Computed values

Crystal & Case & Functional & Remark & Result \\
\hline
a single Co adatom on Ru(0001) with Ti in a quarter of its top layer & - & r2SCAN+rVV10 & this method missed its lab check on metal adatoms; the added element's arrangement is assumed & Ead, free-atom reference (negative for exothermic adsorption) -4.371 eV \\
gaseous GeMe2(OMe) & name: methoxodimethylgermanium & binary-encounter-Bethe (BEB) theory on G0W0 levels//ωB97X-D3(BJ) & not checked against measurements & Maxwellian electron-impact ionization rate coefficient at Te = 2 eV 5.3e-16 m³/s; Maxwellian electron-impact ionization rate coefficient at Te = 3 eV 3.6e-15 m³/s; Maxwellian electron-impact ionization rate coefficient at Te = 5 eV 2.1e-14 m³/s; Maxwellian electron-impact ionization rate coefficient at Te = 10 eV 1.1e-13 m³/s \\
dissociation step *SiCl₃N(CH₃)₂ → *N(CH₃)₂ + *SiCl₃ on the (110) facet of CoSi₂ terminated by both Co and Si & - & RPBE//rev-vdW-DF2 & DFT didn't follow the whole path & transition-state energy referenced to the vapor-phase reactant 1.33 eV \\
non-crystalline In₂O₃ & In atom (bonded to 5 O; 3.99 Å from the defect) at an O vacancy with one H 3.3 Å away (charge -1; as H on metal; the missing O was bonded to 3 In; the metals nearest to the vacant site are In at 1.4 Å, In at 1.9 Å, In at 2.3 Å, In at 3.1 Å and In at 3.8 Å) & r²SCAN & not checked against measurements; a learned potential made the glass; metals trap two of the electrons, and in HSE06 such forms are almost never as stable as charge +1; without the cell's charged background, about 0.2 eV higher per unit of positive charge; with the core hole its sign may differ & In 1s XPS binding energy shift (initial-state approximation) referenced to the mean of all In sites in the defect-free film -0.05 eV; initial-state In 1s core-level shift (CLS) from the same atom's binding energy in the pristine structure 0.03 eV \\
polar orthorhombic Hf₀.₇₅Zr₀.₂₅O₂ (space group 29) with cation-site Ca at 6.25% and compensating O vacancies on 3.12% of the O sublattice & stress-free, one quasi-random Hf23Zr7Ca2O62 cell & r²SCAN & not checked against measurements & calculated VBM–CBM gap (counting any defect levels) 4.0 eV \\
Pd(111) slab, initially bare, with O surface coverage of 5.1 atoms per square nanometre & reaction O(g) → O(surface), 0.79 nm² cell & r2SCAN+rVV10 & this method missed its lab check; a rebuilt layer, which a real surface needn't reach; its electronic state is in doubt; r2SCAN+rVV10's magnetism here may be an artefact & coverage-averaged reaction energy, 0 → this coverage -4.15 eV \\
amorphous In-Ga oxide (In:Ga = 1:1) & metal with a share of the trapped electrons at an O vacancy (charge 0) & LAK ΔSCF on r2SCAN geometries & not checked against measurements; a learned potential made the glass; some sites may ionize in a larger cell; some sites aren't minima in HSE06; some sites include a lasting rearrangement of the glass & mean Ga 2p core-level binding-energy shift over 30 Ga sites (relative to the Ga mean in the defect-free film) -0.49 eV; Ga 2p binding energy minus its mean value in the defect-free film (minimum over 30 Ga sites) -1.10 eV; Ga 2p core-level binding energy shift relative to the Ga average in the defect-free film (maximum over 30 sites where the atom is Ga) -0.10 eV; site-to-site variation (1σ) in the Ga 2p core-level shift across the 30 sites where the atom in question is Ga 0.24 eV; Ga 2p XPS binding-energy shift from the element's average in the defect-free film (mean over the 24 sites 3-fold coordinated by O) -0.48 eV; Ga 2p XPS binding-energy shift from the element's average in the defect-free film (mean over the 6 sites 4-fold coordinated by O) -0.56 eV \\
quartz-type GeO₂ & Si-Hf pair (Si_Ge–Hf_Ge), charge +1, spin 1/2, about C1 symmetry, nucleus: Si with 4 O at 1.59 to 1.69 Å, part of the defect, 1.69 Å from the atom with the most spin & r2SCAN on HSE06 geometries & HSE06, which gave the structure, may spread the hole too far & net spin within the atom's Voronoi cell -0.015 electrons \\
O vacancy with added 2 H near the interface of amorphous Al2O3 on SnO(001) & 2.7 Å into the SnO from interface 1 & HSE06+D3(BJ) & one site in one model; includes a wider rearrangement of the stack; a lower state of another sort isn't counted; the passivant doesn't stay bonded at the defect; not checked against measurements & binding energy (positive if bound) relative to 2 separate atoms of interstitial H 5.3 Å into the SnO (Fermi level at the VBM of SnO) 1.47 eV; binding energy (positive if bound) relative to 2 separate atoms of interstitial H 5.3 Å into the SnO (Fermi level at mid-gap of SnO) 1.59 eV; binding energy (positive if bound) relative to 2 separate atoms of interstitial H 5.3 Å into the SnO (Fermi level at the CBM of SnO) 1.71 eV \\
m-HfO₂ & Y-La pair (Y_Hf–La_Hf), charge -1, spin 1/2, about C1 symmetry, nucleus: La with 7 O at 2.24 to 2.44 Å, part of the defect, 2.3 Å from the atom with the most spin & DD-PBE0 on HSE06 geometries & this charge is never the stable one & net spin within the atom's Voronoi cell 0.033 electrons \\
wz-ZnO with a cation-site Cd concentration of 8.33% & (0001) film at +2% biaxial strain, one quasi-random Zn44Cd4O48 cell, uniform polarization reversal through the layered hexagonal structure & LDA & the same calculation in r2SCAN+rVV10 missed its lab check; real films switch at far lower fields & Ec,int from the path's maximum slope, forward direction 20.4 MV/cm; intrinsic coercive field from the maximum slope of the switching path, backward 20.4 MV/cm \\
SnF4(001) & reaction Sn(acnac)* + 3 F* → Sn vacancy + SnF3(acnac)(g) (acnac = 4-iminopent-2-en-2-olate) at a top Sn atom (originally bonded to 6 F), 1.65 nm² cell & rev-vdW-DF2//r2SCAN+rVV10 & not checked against measurements & etch product desorption energy 3.50 eV \\